Computed values

Formula  System  Method  Remark  Mean energy of the majority-spin Sn p level in the conduction band (above the valence band edge) [eV]  Bottom of the majority-spin Sn p level in the conduction band (above the valence band edge) [eV]  Top of the majority-spin Sn p level in the conduction band (above the valence band edge) [eV]  Filling of the majority-spin Sn p level in the conduction band [%]  Share on Sn of the majority-spin Sn p level in the conduction band [%]
AlN (P63mc) with Sn on 2.78% of the Al sites (1.3×10²¹ cm⁻³)  periodic array of neutral dopants, at the undoped r2SCAN lattice, no spin-orbit coupling  r2SCAN  not checked against measurements  5.40  5.18  5.59  0.0  33